CrN2 (chromium nitride) in P63/mmc, hexagonal by HSE06 -> volume 8 Å³/atom
S3Sb4 in R-3m, rhombohedral by HSE06+D3(BJ) (remark: doubtful: it includes the strain energy of another functional's geometry) -> formation energy -0.2 eV/atom